Simulation summary

With DD-r2SCAN, we obtain for a defect pair of a silicon-site vacancy and fluorine incorporated on the carbon sublattice (V_Si–F_C) in 4H-SiC (No. 186) (C_h–Si_k site pair, total magnetization 1 μ_B (q = 0) and 0 μ_B (q = -1)) a (0/1−) CTL above the VBM of 2.22 eV and a (0/1−) CTL below the CBM of 1.29 eV.

Calculations on a defect pair of an oxygen-site vacancy and an oxygen-site vacancy (V_O–V_O) in monoclinic HfO2 (No. 14) (charge-state-specific ground-state geometry) with DD-r2SCAN (remark: the pair may not be bound; its two charges lie on unlike sites or axes; not checked against measurements) yield a (3+/2+) CTL above the VBM of 3.96 eV, a dε(+3/+2)/dP, referenced to the VBM of 0 meV/GPa and a d[EC − ε(+3/+2)]/dP of 8 meV/GPa.